| formula | symmetry | system | theory | result |
|---|---|---|---|---|
| Sn3NiPd2La3 | P-62m | - | SevenNet-0 (machine-learned potential) | elastic constant C44 16.98 GPa; Poisson's ratio (Hill average) 0.409; longitudinal speed of sound in a polycrystal 3.595 km/s; transverse speed of sound in a polycrystal 1.407 km/s; elastic Debye temperature 165.5 K |
| (0 0 1)-oriented Mo2Sc2C3 surface | C2/m | 5.2 Å thick | DFT (r2SCAN) | surface energy 2.11 J/m2 |